[r2SCAN] diffusion of the pair of substitutional B and a vacancy on Si sites in bulk NiSi2 (remark: this method missed its lab check): migration barrier = 1.54 eV
[r2SCAN] V₂N (P-31m, No. 162), Pdᵢ migration (remark: not checked against measurements): migration barrier (within the (001) plane) = 1.89 eV, migration barrier (in all three dimensions) = 3.07 eV, solution energy at the highest saddle (against bulk Pd) = 6.97 eV
[PBEsol] bixbyite Y₂O₃, migration of the Cl_O–V_O pair, path: the lowest for long-range travel, charge +1 (remark: a change of spin could lower the barrier; not checked against measurements): migration barrier = 2.03 eV
[PBEsol] zinc-blende InP (F-43m, No. 216), Cᵢ migration, path: the lowest for long-range travel, charge +2: migration barrier = 1.02 eV
[r2SCAN] NbN (P-6m2), Na migration by the vacancy mechanism, on Nb's site, paired with a vacancy of Nb (remark: not checked against measurements; a structure wasn't relaxed in its final electronic state; activation energies built on it missed their lab check): migration barrier (within the (001) plane) = 2.66 eV, upper bound on the migration barrier (in all three dimensions) = 3.85 eV, top of the highest hop in which the guest moves (above the lowest guest-vacancy pair) = 0.64 eV
[RPBE on r2SCAN geometries] AlTi₂C (P6₃/mmc, No. 194), iridium diffusion via vacancies, substitutional on the Al site, paired with V_Al (remark: not checked against measurements; activation energies built on it missed their lab check): migration barrier (within the (001) plane) = 0.90 eV, top of the highest hop in which the guest moves (above the lowest guest-vacancy pair) = 0.43 eV
[PBEsol on r2SCAN geometries] HfB2 (P6/mmm), Mn migration by the interstitial mechanism (remark: not checked against measurements): migration barrier (within the (001) plane) = 1.33 eV, migration barrier (in all three dimensions) = 1.88 eV, energy of the true interstitial above the lowest form, where it takes a host atom's site = 0.91 eV, migration barrier as a true interstitial, never resting on a host atom's site = 0.42 eV
[r2SCAN] diffusion of the pair of substitutional Mn and a vacancy on Si sites in bulk C54 TiSi2 (remark: not checked against measurements): migration barrier = 0.90 eV
[optB86b-vdW on r2SCAN geometries] NbC (Fm-3m, No. 225), beryllium diffusion via vacancies, substitutional on the Nb site, paired with V_Nb (remark: not checked against measurements; activation energies built on it missed their lab check): migration barrier (in all three dimensions) = 3.16 eV, top of the highest hop in which the guest moves (above the lowest guest-vacancy pair) = 1.89 eV
[RPBE on r2SCAN geometries] RhSi (Pnma, No. 62), aluminum diffusion via vacancies, at a Si lattice site with a paired Si vacancy, cell axes ordered b < a < c (remark: not checked against measurements; activation energies built on it missed their lab check): migration barrier (along [010]) = 0.84 eV, upper bound on the migration barrier (in all three dimensions) = 1.67 eV, top of the highest hop in which the guest moves (above the lowest guest-vacancy pair) = 0.76 eV
[PBEsol on r2SCAN geometries] TiRu (Pm-3m, No. 221), beryllium diffusion via vacancies, substitutional on the Ti site, paired with V_Ti (remark: not checked against measurements; an upper bound; activation energies built on it missed their lab check): migration barrier (in all three dimensions) = 2.75 eV, top of the highest hop in which the guest moves (above the lowest guest-vacancy pair) = 1.42 eV
[RPBE on r2SCAN geometries] Al₃Ti (I4/mmm, No. 139), niobium diffusion via vacancies, begun from Nb on an Al site and an Al vacancy, lowest pair configuration with Nb relocated to an Ti site (remark: not checked against measurements; activation energies built on it missed their lab check): migration barrier (within the (001) plane) = 1.44 eV, upper bound on the migration barrier (in all three dimensions) = 1.93 eV, top of the highest hop in which the guest moves (above the lowest guest-vacancy pair) = 1.44 eV